Computed values

With PBEsol on HSE06 geometries, we obtain for the N-Cu pair (N_O–Cu_i) in monoclinic hafnium(IV) oxide (charge +1, spin 1/2, on the O site with 3 Hf at a mean 2.08 Å, about C1 symmetry, nucleus: Hf with 6 O at 2.05 to 2.25 Å, 1 N at 2.10 Å and 1 Cu at 2.52 Å, 2.52 Å from the atom with the most spin) (remark: hardly checked against measurements for such a metal; the isotropic part lacks core polarization) an A_iso(¹⁷⁷Hf) of -7.23 MHz and an axial part (A∥ − A_iso)/2 of the ¹⁷⁷Hf hyperfine tensor of 0.33 MHz.